C₄HfNb₂Sc (No. 160)
functional: DFT-r2SCAN
nearest neighbours (Nb–C): 2.22 Å
nearest neighbours (Hf–C): 2.24 Å
nearest neighbours (Sc–C): 2.32 Å